First-principles data

compound & space group & system & functional & formation energy [eV per atom] & experiment \\
\hline
Au₃CuNbAs₃ & C2/m, no. 12 & - & r2SCAN+rVV10 & -0.17 & - \\
Bi₅Sn₃Sc & P3m1, no. 156 & - & r2SCAN+rVV10 & -0.11 & - \\
CuCsTe₃ & C2/c, no. 15 & - & r2SCAN+rVV10 & -0.45 & - \\
Ga₂O₃ & Cmc2₁, no. 36 & - & r2SCAN+rVV10 & -2.01 & Ga2O3 (monoclinic, C2/m): formation enthalpy -1089.1 kJ/mol (298 K) \\
ReHfBa₂N₅ & C2/m, no. 12 & - & r2SCAN & -1.01 & - \\
CrBi₂SbS₆ & P2₁/m, no. 11 & - & r2SCAN+rVV10 & -0.55 & - \\
MnPr₂TlTe₅ & C2/m, no. 12 & - & r2SCAN & -1.09 & - \\
HfTa2CoB3 & Cmcm & - & r2SCAN & -0.69 & - \\
Hf2Si3Bi2 & Cmcm & - & r2SCAN+rVV10 & -0.36 & - \\
Sc2O2(SeO3) & P-1 & no spin & r2SCAN+rVV10 & -2.64 & - \\
Sn₅Zn₃Ir₂ & P1, no. 1 & - & r2SCAN & -0.05 & - \\
HfFe₂Se₄ & P1̄, no. 2 & - & r2SCAN+rVV10 & -0.86 & - \\